Within DFT-HSE06, Sb replacing Al in sapphire (Al2O3) (charge +1, spin 1/2, about C3 symmetry, nucleus: Al with 6 O at 1.83 to 2.00 Å, 3.47 Å from the atom with the most spin, mean of 3 alike) (remark: this charge is never the stable one) is found to have an aluminum-27 nuclear quadrupole coupling eQV_zz/h of -3.38 MHz, a ηQ of 0.80 and an atomic spin population (Voronoi partitioning) of 0.000 electrons.
Within DFT-HSE06, P replacing Al in wurtzite AlN (charge +1, spin 1/2, about Cs symmetry, nucleus: Al with 4 N at 1.87 to 1.95 Å, 3.13 Å from the atom with the most spin, mean of 2 alike) (remark: this charge is never the stable one) is found to have an aluminum-27 nuclear quadrupole coupling eQV_zz/h of 7.78 MHz, a ηQ of 0.13, an atomic spin population (Voronoi partitioning) of 0.012 electrons, an integrated s spin density inside the atomic PAW sphere of 0.002 electrons, a spin-up minus spin-down p occupation in the atom's PAW sphere of 0.002 electrons and a d-projected spin magnetization within the atom's PAW sphere of 0.002 electrons.